compound  space group  functional  density of states within about 0.2 eV of the Fermi level [states/eV per atom]  mean Fermi velocity [10⁵ m/s]
CuRuNb2  P4/mmm  r2SCAN meta-GGA  0.772  5.014